Calculated properties

Formula, Symmetry, Case, Method, Remark, Configurational energy (Pmm2 ordering taken as zero) [meV atom⁻¹]
ordered W0.5Mo0.5O3, Cmcm, "Cmcm chemical order, 67% hetero-pairs", DFT-PBEsol, doubtful: it includes the strain energy of another functional's geometry, 1.474